crystal, symmetry, system, theory, result, measured
AlAuLaMg (110), F-43m, 12.7 Å film, PBE, E_surf 0.8 J m⁻², -
anatase-type O2Zr (110), -, 4.2 Å film, PBEsol, electron affinity χ 2.6 eV, O2Zr (phase not stated): electron affinity = 2.5 eV
CGeSeZn, R3m, -, PET-OMAD-S (machine-learned potential), Voigt–Reuss–Hill shear modulus 58.76 GPa; VRH-averaged elastic modulus E 147.8 GPa; stiffness matrix element C11 188.6 GPa; stiffness matrix element C12 50.81 GPa; stiffness matrix element C13 50.92 GPa; stiffness matrix element C33 237.0 GPa, -
N8Nb7Ti, Pmm2, "neutral N vacancy defect (site 1 of 4), 32-atom cell", r2SCAN, D(E) averaged from about 0.4 eV below to about 0.4 eV above EF 0.280 states/eV per atom, -